Relaxed structures from a DFT study of these cases:
- a 2-atom Nb cluster on hydroxylated monoclinic HfO2(-111), with 2.3 terminal OH and 2.3 bridging OH per nm²
- a single Nb adatom on hydroxylated monoclinic HfO2(-111), with 2.3 terminal OH and 2.3 bridging OH per nm²
- a 3-atom Nb cluster on hydroxylated monoclinic HfO2(-111), with 2.3 terminal OH and 2.3 bridging OH per nm²
- a 4-atom Nb cluster on hydroxylated monoclinic HfO2(-111), with 2.3 terminal OH and 2.3 bridging OH per nm²
- a 5-atom Nb cluster on hydroxylated monoclinic HfO2(-111), with 2.3 terminal OH and 2.3 bridging OH per nm²
- a 6-atom Nb cluster on hydroxylated monoclinic HfO2(-111), with 2.3 terminal OH and 2.3 bridging OH per nm²

They can include metastable forms and reference structures, such as a clean host or a free molecule. Learned potentials proposed many of the starting structures, and made any amorphous part.

A slab (H12Hf36Nb2O78), relaxed in PBEsol with the first 45 atoms held:
128
Lattice="11.8704 0 0 -4.9449 11.0328 0 0 0 29.8" pbc="T T F"
H 5.752 0.768 2.002
H 0.146 4.445 2.002
H 6.412 8.123 2.002
O 6.536 0.736 2.554
O 0.931 4.414 2.554
O 7.197 8.091 2.554
H 7.313 2.318 2.788
H 1.708 5.995 2.788
H -3.897 9.673 2.788
O 7.826 3.063 3.194
O 2.221 6.74 3.194
O -3.384 10.418 3.194
O 10.59 0.437 3.717
O 4.985 4.115 3.717
O -0.62 7.792 3.717
O 4.18 0.523 3.891
O -1.425 4.201 3.891
O 4.84 7.878 3.891
O 1.743 1.993 4.308
Hf 9.5 2.306 4.263
O 8.008 5.67 4.308
Hf 3.895 5.984 4.263
O 2.403 9.348 4.308
Hf -1.71 9.662 4.263
Hf 6.26 0.164 4.484
O 8.253 0.694 4.527
Hf 3.756 2.563 4.467
Hf 0.655 3.842 4.484
O 2.648 4.372 4.527
Hf -1.849 6.241 4.467
Hf 6.92 7.519 4.484
O -2.957 8.05 4.527
Hf 4.416 9.918 4.467
Hf 0.508 0.409 4.787
Hf 6.773 4.087 4.787
Hf 1.168 7.764 4.787
O 5.818 2.115 5.187
O 0.212 5.793 5.187
O 6.478 9.47 5.187
O -0.556 2.245 5.378
O 5.71 5.923 5.378
O 0.105 9.6 5.378
O 8.502 3.201 5.728
O 2.897 6.879 5.728
O -2.708 10.556 5.728
O 3.698 2.779 6.438
O -1.895 6.462 6.429
O 4.362 10.129 6.432
O 6.613 0.157 6.78
O 1.017 3.84 6.801
O 7.27 7.503 6.791
O 0.214 0.307 6.936
O 6.471 3.974 6.943
O 0.863 7.65 6.942
Hf 5.487 1.976 7.284
Hf -0.112 5.653 7.291
Hf 6.15 9.327 7.286
Hf -0.266 2.288 7.54
Hf 0.397 9.638 7.541
O 4.219 0.411 7.6
O -1.388 4.089 7.574
Hf 5.994 5.955 7.575
O 4.886 7.768 7.612
O 9.632 1.686 7.694
O 4.01 5.36 7.682
O -1.578 9.034 7.708
Hf 8.506 3.498 7.751
Hf 2.902 7.178 7.755
Hf -2.701 10.85 7.752
Hf 8.36 0.122 7.982
Hf 2.756 3.811 8.016
Hf -2.857 7.47 7.981
O 8.041 5.476 8.345
O 2.421 9.162 8.337
O 1.767 1.801 8.366
O 7.232 1.945 8.512
O 1.624 5.642 8.55
O -3.978 9.311 8.499
O 4.544 2.984 8.85
O -1.095 6.612 8.848
O 5.218 10.37 8.833
O -0.257 2.627 9.568
O 5.957 6.135 9.599
O 0.394 9.938 9.572
O 8.807 3.514 9.915
O 3.246 7.242 9.889
O -2.406 10.882 9.923
O 2.448 3.702 10.123
O -3.194 7.352 10.075
O 3.108 11.011 10.079
Hf 1.482 1.705 10.499
Hf 7.699 5.348 10.502
Hf 2.106 9.039 10.505
O 5.608 1.377 10.767
Hf 7.603 1.925 10.791
Hf 4.506 3.165 10.811
Hf 2.001 5.715 10.835
Hf -1.162 6.892 10.796
O 0.826 7.484 10.824
O 6.241 8.799 10.765
Hf -3.621 9.295 10.788
Hf 5.174 10.613 10.788
O 0.019 5.123 10.932
O 0.241 0.129 10.958
Hf -1.254 3.491 11.046
O 6.518 3.737 11.044
Hf -0.601 10.81 11.045
Hf 5.002 7.215 11.102
O 9.675 1.593 11.418
O -1.556 8.925 11.411
O 4.109 5.189 11.453
O 3.266 1.646 11.567
O -2.357 5.33 11.552
O 3.925 9.099 11.67
O 0.418 2.682 12.098
O 6.757 6.399 12.067
O 1.079 10.069 12.115
H 1.004 3.393 12.497
H 7.248 7.176 12.493
H 1.62 10.874 12.471
O 7.329 1.21 12.702
O 7.974 8.686 12.712
O 1.892 4.818 12.829
H 8.149 1.145 13.219
H -3.084 8.644 13.242
H 1.239 5.332 13.346
Nb 3.695 5.887 13.416
Nb 3.157 8.03 13.352

A slab (H12Hf36Nb2O78), relaxed in rev-vdW-DF2 with the first 45 atoms held:
128
Lattice="11.8704 0 0 -4.9449 11.0328 0 0 0 29.8" pbc="T T F"
H 5.752 0.768 2.002
H 0.146 4.445 2.002
H 6.412 8.123 2.002
O 6.536 0.736 2.554
O 0.931 4.414 2.554
O 7.197 8.091 2.554
H 7.313 2.318 2.788
H 1.708 5.995 2.788
H -3.897 9.673 2.788
O 7.826 3.063 3.194
O 2.221 6.74 3.194
O -3.384 10.418 3.194
O 10.59 0.437 3.717
O 4.985 4.115 3.717
O -0.62 7.792 3.717
O 4.18 0.523 3.891
O -1.425 4.201 3.891
O 4.84 7.878 3.891
O 1.743 1.993 4.308
Hf 9.5 2.306 4.263
O 8.008 5.67 4.308
Hf 3.895 5.984 4.263
O 2.403 9.348 4.308
Hf -1.71 9.662 4.263
Hf 6.26 0.164 4.484
O 8.253 0.694 4.527
Hf 3.756 2.563 4.467
Hf 0.655 3.842 4.484
O 2.648 4.372 4.527
Hf -1.849 6.241 4.467
Hf 6.92 7.519 4.484
O -2.957 8.05 4.527
Hf 4.416 9.918 4.467
Hf 0.508 0.409 4.787
Hf 6.773 4.087 4.787
Hf 1.168 7.764 4.787
O 5.818 2.115 5.187
O 0.212 5.793 5.187
O 6.478 9.47 5.187
O -0.556 2.245 5.378
O 5.71 5.923 5.378
O 0.105 9.6 5.378
O 8.502 3.201 5.728
O 2.897 6.879 5.728
O -2.708 10.556 5.728
O -1.902 6.454 6.446
O 4.355 10.123 6.447
O 3.691 2.771 6.454
O 6.616 0.151 6.796
O 1.02 3.837 6.816
O 7.273 7.499 6.808
O 0.21 0.302 6.954
O 6.468 3.97 6.961
O 0.861 7.646 6.961
Hf 5.488 1.977 7.306
Hf -0.112 5.656 7.313
Hf 6.151 9.329 7.308
O 4.219 0.408 7.633
Hf -0.267 2.283 7.567
O -1.388 4.087 7.61
Hf 5.993 5.949 7.606
Hf 0.395 9.632 7.568
O 9.628 1.677 7.702
O 4.007 5.351 7.692
O 4.886 7.765 7.65
O -1.581 9.025 7.714
Hf 8.504 3.49 7.77
Hf 2.902 7.17 7.773
Hf -2.704 10.841 7.771
Hf 8.357 0.112 8.014
Hf 2.753 3.798 8.044
Hf -2.86 7.46 8.014
O 1.77 1.794 8.398
O 8.043 5.47 8.378
O 2.423 9.153 8.375
O 7.227 1.939 8.545
O -3.982 9.303 8.535
O 1.621 5.636 8.585
O 4.549 2.981 8.891
O -1.087 6.615 8.892
O 5.221 10.367 8.874
O -0.267 2.596 9.612
O 5.949 6.113 9.645
O 0.382 9.902 9.617
O 3.241 7.229 9.937
O 8.809 3.504 9.954
O -2.402 10.868 9.961
O -3.2 7.336 10.129
O 3.098 11 10.13
O 2.441 3.684 10.17
Hf 1.483 1.689 10.548
Hf 7.701 5.334 10.551
Hf 2.11 9.025 10.553
O 5.604 1.354 10.805
O 6.238 8.771 10.81
Hf 5.174 10.601 10.844
Hf 7.599 1.911 10.864
Hf 4.506 3.154 10.866
Hf 2.003 5.69 10.895
Hf -1.159 6.876 10.856
O 0.834 7.468 10.924
Hf -3.626 9.279 10.863
O 0.241 0.114 11.019
O 0.017 5.094 10.955
Hf -1.261 3.471 11.104
O 6.515 3.727 11.105
Hf -0.61 10.793 11.104
Hf 4.991 7.195 11.168
O 9.672 1.575 11.485
O 4.096 5.171 11.523
O -1.557 8.907 11.478
O 3.26 1.631 11.644
O -2.36 5.312 11.632
O 3.92 9.095 11.734
O 6.75 6.362 12.142
O 0.413 2.654 12.172
O 1.074 10.041 12.189
H 0.988 3.342 12.601
H 7.229 7.106 12.606
H 1.597 10.824 12.569
O 7.314 1.263 12.797
O -3.913 8.745 12.809
O 1.864 4.866 12.918
H 8.11 1.224 13.353
H 1.184 5.344 13.429
H -3.126 8.73 13.377
Nb 3.709 5.892 13.523
Nb 3.217 8.049 13.49

A slab (H12Hf36Nb2O78, net moment 2 μB), relaxed in PBEsol with the first 45 atoms held:
128
Lattice="11.8704 0 0 -4.9449 11.0328 0 0 0 29.8" pbc="T T F"
H 5.752 0.768 2.002
H 0.146 4.445 2.002
H 6.412 8.123 2.002
O 6.536 0.736 2.554
O 0.931 4.414 2.554
O 7.197 8.091 2.554
H 7.313 2.318 2.788
H 1.708 5.995 2.788
H -3.897 9.673 2.788
O 7.826 3.063 3.194
O 2.221 6.74 3.194
O -3.384 10.418 3.194
O 10.59 0.437 3.717
O 4.985 4.115 3.717
O -0.62 7.792 3.717
O 4.18 0.523 3.891
O -1.425 4.201 3.891
O 4.84 7.878 3.891
O 1.743 1.993 4.308
Hf 9.5 2.306 4.263
O 8.008 5.67 4.308
Hf 3.895 5.984 4.263
O 2.403 9.348 4.308
Hf -1.71 9.662 4.263
Hf 6.26 0.164 4.484
O 8.253 0.694 4.527
Hf 3.756 2.563 4.467
Hf 0.655 3.842 4.484
O 2.648 4.372 4.527
Hf -1.849 6.241 4.467
Hf 6.92 7.519 4.484
O -2.957 8.05 4.527
Hf 4.416 9.918 4.467
Hf 0.508 0.409 4.787
Hf 6.773 4.087 4.787
Hf 1.168 7.764 4.787
O 5.818 2.115 5.187
O 0.212 5.793 5.187
O 6.478 9.47 5.187
O -0.556 2.245 5.378
O 5.71 5.923 5.378
O 0.105 9.6 5.378
O 8.502 3.201 5.728
O 2.897 6.879 5.728
O -2.708 10.556 5.728
O 3.703 2.779 6.43
O -1.911 6.454 6.431
O 4.372 10.136 6.436
O 6.618 0.154 6.79
O 1.007 3.832 6.787
O 7.278 7.513 6.79
O 0.209 0.296 6.942
O 6.471 3.978 6.934
O 0.868 7.658 6.94
Hf 5.491 1.977 7.287
Hf -0.126 5.658 7.295
Hf 6.158 9.327 7.29
Hf 6 5.965 7.538
Hf 0.397 9.641 7.543
O 4.215 0.417 7.588
Hf -0.262 2.283 7.553
O -1.384 4.085 7.596
O 4.879 7.771 7.588
O 9.635 1.677 7.699
Hf 8.513 3.493 7.75
O 4.025 5.368 7.697
O -1.583 9.044 7.697
Hf 2.901 7.177 7.754
Hf -2.704 10.855 7.756
Hf 8.367 0.118 7.991
Hf 2.752 3.805 7.982
Hf -2.841 7.477 8.003
O 8.017 5.469 8.349
O 1.759 1.804 8.351
O 2.436 9.153 8.351
O 7.245 1.956 8.501
O 1.623 5.633 8.511
O -3.977 9.304 8.536
O 4.538 2.997 8.831
O -1.089 6.646 8.841
O 5.22 10.325 8.863
O -0.282 2.557 9.591
O 6.011 6.296 9.571
O 0.416 9.953 9.555
O 8.832 3.553 9.93
O 3.203 7.211 9.924
O -2.415 10.911 9.918
O 2.419 3.666 10.069
O -3.184 7.333 10.104
O 3.104 11.028 10.079
Hf 1.471 1.698 10.516
Hf 7.729 5.352 10.49
Hf 2.134 9.06 10.508
O 5.612 1.419 10.729
Hf 7.604 1.939 10.789
Hf 4.49 3.22 10.79
O -0.039 5.088 10.797
Hf 1.98 5.61 10.793
Hf -1.09 6.925 10.84
Hf -3.575 9.3 10.808
Hf 5.167 10.571 10.819
O 6.504 3.764 10.93
O 6.301 8.771 10.924
O 0.259 0.098 11.027
Hf 5.003 7.152 11.042
O 0.914 7.467 10.992
Hf -0.578 10.859 11.028
Hf -1.245 3.454 11.088
O -1.491 8.971 11.278
O 9.67 1.567 11.426
O 4.034 5.253 11.386
O 3.277 1.685 11.557
O 3.926 9.034 11.56
O 9.457 5.316 11.708
O 0.447 2.725 12.102
O 6.599 6.266 12.059
O 1.093 10.107 12.079
H 0.974 3.524 12.483
H 1.619 10.894 12.468
O 7.298 1.3 12.702
O 1.705 4.928 12.7
O -3.54 8.832 12.87
H 6.993 6.215 13.019
H 2.507 4.864 13.243
H 8.089 1.263 13.264
Nb -2.664 6.864 13.353
H 7.518 8.927 13.398
Nb 8.364 6.16 15.145

A slab (H12Hf36Nb2O78, net moment 2 μB), relaxed in rev-vdW-DF2 with the first 45 atoms held:
128
Lattice="11.8704 0 0 -4.9449 11.0328 0 0 0 29.8" pbc="T T F"
H 5.752 0.768 2.002
H 0.146 4.445 2.002
H 6.412 8.123 2.002
O 6.536 0.736 2.554
O 0.931 4.414 2.554
O 7.197 8.091 2.554
H 7.313 2.318 2.788
H 1.708 5.995 2.788
H -3.897 9.673 2.788
O 7.826 3.063 3.194
O 2.221 6.74 3.194
O -3.384 10.418 3.194
O 10.59 0.437 3.717
O 4.985 4.115 3.717
O -0.62 7.792 3.717
O 4.18 0.523 3.891
O -1.425 4.201 3.891
O 4.84 7.878 3.891
O 1.743 1.993 4.308
Hf 9.5 2.306 4.263
O 8.008 5.67 4.308
Hf 3.895 5.984 4.263
O 2.403 9.348 4.308
Hf -1.71 9.662 4.263
Hf 6.26 0.164 4.484
O 8.253 0.694 4.527
Hf 3.756 2.563 4.467
Hf 0.655 3.842 4.484
O 2.648 4.372 4.527
Hf -1.849 6.241 4.467
Hf 6.92 7.519 4.484
O -2.957 8.05 4.527
Hf 4.416 9.918 4.467
Hf 0.508 0.409 4.787
Hf 6.773 4.087 4.787
Hf 1.168 7.764 4.787
O 5.818 2.115 5.187
O 0.212 5.793 5.187
O 6.478 9.47 5.187
O -0.556 2.245 5.378
O 5.71 5.923 5.378
O 0.105 9.6 5.378
O 8.502 3.201 5.728
O 2.897 6.879 5.728
O -2.708 10.556 5.728
O 3.696 2.776 6.446
O -1.916 6.449 6.447
O 4.364 10.129 6.452
O 6.621 0.149 6.805
O 1.01 3.828 6.803
O 7.281 7.511 6.807
O 0.207 0.291 6.962
O 6.466 3.974 6.952
O 0.865 7.653 6.959
Hf 5.491 1.98 7.31
Hf -0.125 5.66 7.319
Hf 6.157 9.33 7.313
O 4.215 0.415 7.622
Hf -0.263 2.279 7.581
O -1.384 4.08 7.629
Hf 5.999 5.96 7.562
O 4.878 7.769 7.624
Hf 0.396 9.636 7.571
O 9.632 1.667 7.707
O 4.022 5.358 7.708
O -1.586 9.035 7.71
Hf 8.511 3.482 7.766
Hf 2.898 7.167 7.773
Hf -2.705 10.848 7.774
Hf 8.362 0.107 8.023
Hf 2.748 3.794 8.016
Hf -2.84 7.462 8.035
O 1.762 1.8 8.384
O 8.022 5.462 8.377
O 2.438 9.146 8.386
O 7.239 1.948 8.536
O 1.619 5.626 8.55
O -3.98 9.296 8.579
O 4.541 2.995 8.877
O -1.082 6.644 8.884
O 5.222 10.323 8.906
O -0.29 2.532 9.637
O 5.999 6.265 9.612
O 0.404 9.928 9.602
O 8.834 3.534 9.961
O 3.203 7.2 9.964
O -2.411 10.905 9.953
O 2.413 3.655 10.128
O 3.096 11.015 10.134
O -3.187 7.313 10.156
Hf 7.732 5.334 10.526
Hf 1.472 1.683 10.565
Hf 2.133 9.045 10.557
O 5.608 1.399 10.772
O -0.042 5.068 10.847
Hf 7.599 1.926 10.863
Hf 4.489 3.208 10.851
Hf 1.974 5.597 10.871
Hf -1.094 6.912 10.908
O 6.293 8.749 10.947
Hf -3.581 9.285 10.864
Hf 5.164 10.558 10.877
O 6.502 3.758 10.999
O 0.259 0.084 11.094
Hf 4.995 7.135 11.098
O 0.909 7.458 11.057
Hf -0.59 10.843 11.091
Hf -1.256 3.438 11.151
O -1.501 8.959 11.351
O 9.667 1.549 11.493
O 4.039 5.24 11.461
O 3.271 1.669 11.638
O 3.918 9.016 11.639
O 9.443 5.273 11.779
O 6.624 6.275 12.122
O 0.44 2.696 12.182
O 1.082 10.076 12.158
H 0.954 3.464 12.591
H 1.597 10.829 12.581
O 7.278 1.365 12.8
O 1.7 4.987 12.802
O -3.557 8.808 12.933
H 6.923 6.111 13.081
H 8.045 1.367 13.395
H 2.478 4.956 13.38
Nb -2.665 6.81 13.442
H 7.492 8.922 13.443
Nb 8.397 6.076 15.251

A slab (H12Hf36Nb3O78, net moment 1 μB), relaxed in r2SCAN+rVV10 with the first 45 atoms held:
129
Lattice="11.8704 0 0 -4.9449 11.0328 0 0 0 29.8" pbc="T T F"
H 5.752 0.768 2.002
H 0.146 4.445 2.002
H 6.412 8.123 2.002
O 6.536 0.736 2.554
O 0.931 4.414 2.554
O 7.197 8.091 2.554
H 7.313 2.318 2.788
H 1.708 5.995 2.788
H -3.897 9.673 2.788
O 7.826 3.063 3.194
O 2.221 6.74 3.194
O -3.384 10.418 3.194
O 10.59 0.437 3.717
O 4.985 4.115 3.717
O -0.62 7.792 3.717
O 4.18 0.523 3.891
O -1.425 4.201 3.891
O 4.84 7.878 3.891
O 1.743 1.993 4.308
Hf 9.5 2.306 4.263
O 8.008 5.67 4.308
Hf 3.895 5.984 4.263
O 2.403 9.348 4.308
Hf -1.71 9.662 4.263
Hf 6.26 0.164 4.484
O 8.253 0.694 4.527
Hf 3.756 2.563 4.467
Hf 0.655 3.842 4.484
O 2.648 4.372 4.527
Hf -1.849 6.241 4.467
Hf 6.92 7.519 4.484
O -2.957 8.05 4.527
Hf 4.416 9.918 4.467
Hf 0.508 0.409 4.787
Hf 6.773 4.087 4.787
Hf 1.168 7.764 4.787
O 5.818 2.115 5.187
O 0.212 5.793 5.187
O 6.478 9.47 5.187
O -0.556 2.245 5.378
O 5.71 5.923 5.378
O 0.105 9.6 5.378
O 8.502 3.201 5.728
O 2.897 6.879 5.728
O -2.708 10.556 5.728
O 3.703 2.758 6.433
O -1.909 6.437 6.431
O 4.351 10.12 6.434
O 6.621 0.156 6.804
O 1.003 3.817 6.801
O 7.274 7.506 6.79
O 6.475 3.971 6.944
O 0.859 7.653 6.934
O 0.212 0.309 6.95
Hf 5.497 1.973 7.288
Hf -0.113 5.652 7.292
Hf 6.139 9.345 7.309
Hf 5.999 5.955 7.547
Hf 0.391 9.636 7.541
O 4.222 0.416 7.609
Hf -0.273 2.277 7.622
O -1.376 4.087 7.63
O 4.885 7.76 7.61
O 9.621 1.685 7.704
O 4.02 5.351 7.67
Hf 2.909 7.169 7.739
O -1.59 9.041 7.677
Hf -2.701 10.862 7.744
Hf 8.528 3.507 7.752
Hf 8.393 0.092 8.017
Hf 2.756 3.79 7.975
Hf -2.851 7.471 7.971
O 8.037 5.483 8.342
O 2.415 9.138 8.345
O 1.782 1.799 8.373
O 7.242 1.957 8.538
O 1.624 5.632 8.497
O -3.972 9.315 8.514
O 4.561 2.994 8.839
O -1.064 6.674 8.838
O 5.205 10.331 8.847
O 5.987 6.193 9.583
O 0.359 9.899 9.574
O -0.271 2.516 9.663
O 8.794 3.579 9.932
O 3.205 7.183 9.888
O -2.421 10.88 9.928
O 2.444 3.681 10.066
O -3.194 7.34 10.077
O 3.032 10.967 10.116
Hf 1.46 1.696 10.532
Hf 7.75 5.36 10.502
Hf 2.12 9.022 10.483
Hf 7.558 1.976 10.698
Hf -3.605 9.281 10.745
O 5.599 1.394 10.785
Hf 4.477 3.224 10.794
O -0.002 5.117 10.812
Hf 1.981 5.633 10.758
Hf -1.108 6.892 10.8
O 6.276 8.697 10.792
Hf 5.087 10.474 10.921
O 0.222 0.069 11.034
O 6.491 3.774 11.017
Hf 4.994 7.115 11.046
O 0.897 7.467 10.963
Hf -0.612 10.828 11.035
O 9.585 1.537 11.185
Hf -1.293 3.518 11.208
O 4.053 5.242 11.412
O -1.571 8.92 11.401
O 3.294 1.674 11.557
O -2.357 5.41 11.578
O 3.873 8.905 11.589
O 0.724 2.951 12.081
O 6.67 6.343 12.136
O 1.053 10.034 12.108
H 1.201 3.816 12.405
H 1.621 10.706 12.53
H 7.174 7.019 12.615
O 1.759 5.136 12.747
O 7.462 1.425 12.794
O -3.825 9.099 12.837
H 2.584 5.064 13.236
Nb 9.645 1.589 13.284
H 6.72 1.786 13.289
H -2.97 9.001 13.271
Nb 6.686 10.892 13.313
Nb 0.146 2.067 13.919

A slab (H12Hf36Nb3O78, net moment 1 μB), relaxed in r2SCAN+rVV10 with the first 45 atoms held:
129
Lattice="11.8704 0 0 -4.9449 11.0328 0 0 0 29.8" pbc="T T F"
H 5.752 0.768 2.002
H 0.146 4.445 2.002
H 6.412 8.123 2.002
O 6.536 0.736 2.554
O 0.931 4.414 2.554
O 7.197 8.091 2.554
H 7.313 2.318 2.788
H 1.708 5.995 2.788
H -3.897 9.673 2.788
O 7.826 3.063 3.194
O 2.221 6.74 3.194
O -3.384 10.418 3.194
O 10.59 0.437 3.717
O 4.985 4.115 3.717
O -0.62 7.792 3.717
O 4.18 0.523 3.891
O -1.425 4.201 3.891
O 4.84 7.878 3.891
O 1.743 1.993 4.308
Hf 9.5 2.306 4.263
O 8.008 5.67 4.308
Hf 3.895 5.984 4.263
O 2.403 9.348 4.308
Hf -1.71 9.662 4.263
Hf 6.26 0.164 4.484
O 8.253 0.694 4.527
Hf 3.756 2.563 4.467
Hf 0.655 3.842 4.484
O 2.648 4.372 4.527
Hf -1.849 6.241 4.467
Hf 6.92 7.519 4.484
O -2.957 8.05 4.527
Hf 4.416 9.918 4.467
Hf 0.508 0.409 4.787
Hf 6.773 4.087 4.787
Hf 1.168 7.764 4.787
O 5.818 2.115 5.187
O 0.212 5.793 5.187
O 6.478 9.47 5.187
O -0.556 2.245 5.378
O 5.71 5.923 5.378
O 0.105 9.6 5.378
O 8.502 3.201 5.728
O 2.897 6.879 5.728
O -2.708 10.556 5.728
O 3.694 2.775 6.438
O -1.889 6.448 6.425
O 4.357 10.136 6.436
O 6.619 0.16 6.8
O 1.025 3.827 6.816
O 7.267 7.515 6.782
O 0.2 0.3 6.937
O 0.873 7.653 6.947
O 6.465 3.974 6.954
Hf 5.473 1.996 7.324
Hf -0.102 5.645 7.288
Hf 6.147 9.338 7.291
Hf 0.398 9.645 7.545
O 4.218 0.402 7.582
Hf -0.264 2.281 7.55
O -1.38 4.088 7.599
Hf 5.984 5.966 7.584
O 4.875 7.773 7.585
O 9.621 1.678 7.674
Hf 8.512 3.485 7.732
O 4.02 5.358 7.714
Hf 2.92 7.182 7.747
O -1.574 9.036 7.68
Hf -2.698 10.849 7.747
Hf -2.844 7.488 7.946
Hf 8.356 0.121 7.998
Hf 2.799 3.757 8.043
O 8.062 5.483 8.286
O 2.431 9.162 8.348
O 1.756 1.778 8.36
O 7.235 1.956 8.546
O 1.641 5.638 8.537
O -3.985 9.311 8.503
O -1.057 6.661 8.828
O 4.514 2.912 8.887
O 5.197 10.344 8.859
O -0.302 2.521 9.591
O 6.015 6.283 9.599
O 0.41 9.964 9.585
O 8.842 3.534 9.891
O 3.213 7.267 9.937
O -2.396 10.848 9.897
O -3.153 7.359 10.037
O 8.016 0 10.119
O 2.361 3.611 10.143
Hf 7.776 5.399 10.381
Hf 1.478 1.655 10.497
Hf 2.153 9.049 10.492
Hf 1.964 5.641 10.695
Hf 7.621 1.992 10.79
O 6.481 3.824 10.817
O -0.011 5.061 10.764
Hf -1.122 6.895 10.781
O 6.255 8.752 10.827
Hf -3.627 9.281 10.788
Hf 5.156 10.563 10.821
O 0.879 7.46 10.919
O 0.247 0.082 11.01
O 5.684 1.368 11.039
Hf 4.48 3.153 11.005
Hf -1.266 3.472 11.045
O 4.026 5.255 11.138
Hf -0.609 10.803 11.072
Hf 4.975 7.173 11.192
O 9.636 1.538 11.414
O -1.55 8.922 11.414
O -2.329 5.351 11.544
O 3.222 1.527 11.59
O 3.907 9.06 11.6
O 6.913 6.416 12.038
O 0.393 2.672 12.13
O 1.036 9.918 12.153
H 7.376 7.228 12.47
H 0.921 3.341 12.592
O 8.002 8.6 12.718
O 7.621 2.599 12.838
O 1.791 5.448 12.807
H 1.529 10.454 12.781
Nb 6.604 4.556 13.124
Nb 3.832 4.804 13.305
H 1.289 6.088 13.322
H -3.078 8.548 13.262
H 8.267 2.209 13.433
Nb 5.318 5.511 14.865

A slab (H12Hf36Nb3O78, net moment 1 μB), relaxed in r2SCAN+rVV10 with the first 45 atoms held:
129
Lattice="11.8704 0 0 -4.9449 11.0328 0 0 0 29.8" pbc="T T F"
H 5.752 0.768 2.002
H 0.146 4.445 2.002
H 6.412 8.123 2.002
O 6.536 0.736 2.554
O 0.931 4.414 2.554
O 7.197 8.091 2.554
H 7.313 2.318 2.788
H 1.708 5.995 2.788
H -3.897 9.673 2.788
O 7.826 3.063 3.194
O 2.221 6.74 3.194
O -3.384 10.418 3.194
O 10.59 0.437 3.717
O 4.985 4.115 3.717
O -0.62 7.792 3.717
O 4.18 0.523 3.891
O -1.425 4.201 3.891
O 4.84 7.878 3.891
O 1.743 1.993 4.308
Hf 9.5 2.306 4.263
O 8.008 5.67 4.308
Hf 3.895 5.984 4.263
O 2.403 9.348 4.308
Hf -1.71 9.662 4.263
Hf 6.26 0.164 4.484
O 8.253 0.694 4.527
Hf 3.756 2.563 4.467
Hf 0.655 3.842 4.484
O 2.648 4.372 4.527
Hf -1.849 6.241 4.467
Hf 6.92 7.519 4.484
O -2.957 8.05 4.527
Hf 4.416 9.918 4.467
Hf 0.508 0.409 4.787
Hf 6.773 4.087 4.787
Hf 1.168 7.764 4.787
O 5.818 2.115 5.187
O 0.212 5.793 5.187
O 6.478 9.47 5.187
O -0.556 2.245 5.378
O 5.71 5.923 5.378
O 0.105 9.6 5.378
O 8.502 3.201 5.728
O 2.897 6.879 5.728
O -2.708 10.556 5.728
O 3.705 2.779 6.43
O -1.907 6.458 6.432
O 4.367 10.127 6.443
O 6.626 0.151 6.795
O 1.01 3.826 6.777
O 7.271 7.515 6.808
O 0.205 0.294 6.947
O 6.474 3.984 6.949
O 0.858 7.655 6.937
Hf 5.502 1.982 7.292
Hf -0.115 5.654 7.289
Hf 6.141 9.337 7.319
Hf -0.264 2.28 7.544
Hf 0.389 9.642 7.527
O 4.221 0.42 7.58
O -1.382 4.089 7.594
Hf 5.996 5.967 7.59
O 4.878 7.761 7.615
O 9.636 1.67 7.7
Hf 8.515 3.491 7.745
O 4.026 5.36 7.695
O -1.591 9.043 7.678
Hf -2.696 10.861 7.741
Hf 2.906 7.164 7.752
Hf 8.38 0.105 8.015
Hf 2.755 3.799 7.978
Hf -2.849 7.476 7.987
O 1.773 1.804 8.338
O 8.057 5.479 8.343
O 2.413 9.147 8.342
O 7.241 1.957 8.506
O 1.625 5.623 8.489
O -3.972 9.316 8.543
O 4.549 2.995 8.843
O -1.068 6.675 8.842
O 5.2 10.266 8.911
O -0.268 2.579 9.564
O 6.03 6.253 9.624
O 0.367 9.935 9.558
O 8.808 3.537 9.909
O 3.157 7.191 9.923
O -2.363 10.914 9.903
O 8.027 0.008 10.093
O 2.418 3.661 10.073
O -3.178 7.353 10.114
Hf 2.065 9.032 10.45
Hf 1.481 1.718 10.491
Hf 7.751 5.358 10.471
O 5.612 1.399 10.747
O -0.005 5.074 10.722
Hf 7.6 1.939 10.798
Hf 4.497 3.212 10.802
Hf 1.974 5.603 10.817
Hf -1.117 6.88 10.803
Hf -3.543 9.347 10.759
O 0.249 0.125 10.854
Hf 5.18 10.646 10.918
Hf -1.25 3.49 11.038
O 6.522 3.783 11.03
O 0.872 7.455 10.985
Hf -0.585 10.86 11.048
Hf 4.886 7.12 11.144
O 6.363 8.714 11.072
O 4.066 5.195 11.346
O 9.673 1.607 11.406
O -1.524 8.921 11.358
O 3.861 9.036 11.438
O 3.272 1.673 11.572
O -2.33 5.329 11.571
O 0.424 2.712 12.087
O 1.09 10.075 12.098
O 6.796 6.35 12.161
H 0.943 3.441 12.52
H 1.606 10.848 12.466
O 7.328 1.317 12.726
O 1.689 5.003 12.727
H 6.55 5.739 12.877
O -3.569 9.481 12.877
H 8.136 1.255 13.246
H 2.44 5.084 13.325
Nb 6.472 8.338 13.276
H -2.722 9.309 13.299
Nb 4.105 9.051 13.567
Nb 4.739 7.154 14.661
